DFT results

With HSE06, we obtain for a Ca atom occupying a Hf lattice site adjacent to a N atom occupying an O lattice site (CaHf–NO) in monoclinic HfO2 (charge 0, spin 1/2, on the O site with 3 Hf at a mean 2.08 Å, about C1 symmetry, nucleus: Hf with 7 O at 2.07 to 2.24 Å and 1 N at 2.28 Å, 2.28 Å from the atom with the most spin) (remark: the isotropic part lacks core polarization) a principal ¹⁷⁷Hf hyperfine value (smallest in size) of -8.69 MHz, a principal ¹⁷⁷Hf hyperfine value (middle in size) of -9.29 MHz and a principal ¹⁷⁷Hf hyperfine value (largest in size) of -10.1 MHz.